Computed values

When a Se atom occupying a Te lattice site in BiSbTe<sub>3</sub> (P2/m) (an ordered alloy, on the 1e site with 2 Sb + 4 Bi neighbours at a mean 3.23 Å) is calculated with HSE06 (remark: this method missed its lab check), the only stable charge is 0.00 e.